Calculated properties

| formula | space group | case | functional | remark | result | measured |
|---|---|---|---|---|---|---|
| LiCaPd2H6 | Fm-3m | - | r2SCAN with the coupling to phonons | - | r2SCAN Sommerfeld coefficient 4.02 mJ/(mol K²) | - |
| In4SiP | P-3m1 | - | r²SCAN | - | integrated solar absorptance A_sol of an optically flat surface 17 %; plasmonic figure of merit −ε′/ε″ at 532 nm 1.84; R at 532 nm 81 %; luminous transmittance in daylight (10 nm film) 23 %; ΔR between polarizations at 532 nm 8 points | - |
| Cs₃BiBr₆ | P4₂/m | - | r2SCAN+rVV10 | - | minimum optical vibrational frequency 28 1/cm; highest vibrational frequency 166 1/cm | - |
| YAgS₂ | R3̄m | - | r²SCAN | - | maximum eigenvalue of the hole effective-mass tensor 0.76 m_0; energy separation between the highest and second-highest valence bands at the VBM k-point 0.39 eV; minimum vertical separation between the two lowest conduction bands near the CBM 1.28 eV; minimum energy spacing between the highest and second-highest valence bands near the band edge 0.00 eV; splitting between the spin-up and spin-down conduction band minima 0.00 eV; magnitude of the exchange splitting of the valence band edge 0.00 eV | - |
| Tl₃NbO₄ | Imm2 | - | HSE06 | - | computed smallest direct band-gap energy Eg,dir 3.82 eV; computed band gap including spin-orbit coupling 3.22 eV | - |
| Sr2Hg2PbBi | P3m1 | no spin | r²SCAN | - | theoretical density 8.52 g/cc; cohesive energy per atom 2.20 eV per atom; electronic DOS g(EF) 0.521 per eV per atom | - |
| Li₂BaTa₂O₇ | I4/mmm | - | r²SCAN | or more | maximum directional electron effective mass 50 m_0 | - |
| Na2WS4 | I-42m | - | r2SCAN+rVV10 | - | atomic volume 25.5 A^3/atom | - |
| CaAuCd2 | Cmcm | - | r²SCAN | - | computed VBM–CBM gap 0.00 eV | - |
| TlGeBr₃ | R3̄ | - | r²SCAN | - | formation energy from the elements -0.74 eV per atom | - |
| ordered Ba₀.₅Ca₀.₅S | R3̄m | - | r²SCAN | - | maximum eigenvalue of the hole effective-mass tensor 1.02 m_0; energy separation between the highest and second-highest valence bands at the VBM k-point 0.08 eV; minimum vertical separation between the two lowest conduction bands near the CBM 2.96 eV; minimum energy spacing between the highest and second-highest valence bands near the band edge 0.03 eV | - |
| Na3PO4 | P213 | - | r²SCAN | - | theoretical density 2.73 g/cc; decomposition energy (negative if stable) 54 meV atom⁻¹; cohesive energy per atom 4.56 eV per atom | Na3PO4 (P-421c): cohesive energy = 3550.7 kJ/mol (enthalpy of atomisation at 298.15 K) |
| SrCaIr4 | F-43m | - | r²SCAN | - | magnetic moment per atom 0.16 μ_B/atom | - |
| Rb2Li3GaO4 | Ibam | - | r²SCAN | - | electronic contribution to the dielectric constant 2.89; lowest optical phonon frequency at Γ 61 1/cm; highest optical phonon frequency for q → 0 including the nonanalytic term 681 1/cm | - |
| Sr₂NBr | R3̄m | - | HISS | - | band gap calculated with HISS 3.33 eV; computed HISS minimum direct gap minus fundamental gap 0.00 eV | - |
| LiNbF₆ | Fm3̄m | - | r²SCAN | - | formation energy from the elements -3.38 eV per atom | - |
| Ti3O4 | I4/mmm | compare: mixture | GGA-PBEsol | - | GGA-PBEsol bandgap Eg 0.00 eV | - |
| Pa₂Os₃Al₉ | Cmcm | - | r2SCAN, quasi-harmonic to first order | - | average linear CTE at 300 K (r2SCAN) 7.8 10⁻⁶/K; r²SCAN mean coefficient of linear thermal expansion (CLTE) between 300 and 1000 K 8.5 10⁻⁶/K; r2SCAN Grüneisen parameter γ at 300 K 1.62; r2SCAN thermal pressure coefficient at 300 K 3.60 MPa/K | - |
| CsHgSb | P6₃/mmc | - | r2SCAN+rVV10 | - | formation energy from the elements -0.48 eV per atom | - |
| Tl2MgHfSe4 | C2/c | - | r2SCAN+rVV10 | - | theoretical density 7.52 g/cc; decomposition energy (negative if stable) 7 meV atom⁻¹; cohesive energy per atom 4.13 eV per atom | - |
| HfZr2Ga2 | P4/mbm | - | r²SCAN | - | atomic volume 19.7 A^3/atom | - |
| Ca3B2C4N4 | C2/m | - | r2SCAN+rVV10 | - | minimum optical vibrational frequency 80 1/cm; highest optical phonon frequency for q → 0 including the nonanalytic term 2029 1/cm; total width Δω of the hyperbolic spectral ranges 364 1/cm; frequency of the softest polar mode 127 1/cm | - |
| KHg₂In₂ | I4/mmm | - | r²SCAN | - | theoretical density 7.69 g/cc; decomposition energy (negative if stable) 29 meV atom⁻¹; cohesive energy per atom 1.52 eV per atom; electronic DOS g(EF) 0.44 per eV per atom | - |
| KPH₂Se₂ | C2/c | - | r2SCAN+rVV10 | - | formation energy from the elements -0.50 eV per atom | - |